WTiMo2O8 (Cm)
functional: HSE
calculated band gap: 0.0 eV

La2Cr2CSi2 (I4/mmm)
functional: r2SCAN+rVV10
calculated band gap: 0.0 eV

Nb3Si5C8 (P3m1, no. 156), -1.2% uniaxial deformation along [1-100]
functional: GGA-PBEsol
calculated band gap: 0.0 eV

NaLa2TlSe3S (Pm, no. 6)
functional: TPSSh
calculated band gap: 2.2 eV

Sr2SbI (R-3m, no. 166)
functional: WC
calculated band gap: 1.2 eV

Co4FePtNi12 (P-1, no. 2), -1% uniaxial deformation along [100]
functional: HSE12
calculated band gap: 0.0 eV

Hf3Ni4Zn2 (C2/m, no. 12)
functional: vdW-DF2
calculated band gap: 0.0 eV

HfNb2AlC2 (P63/mmc, no. 194)
functional: HSE
calculated band gap: 0.0 eV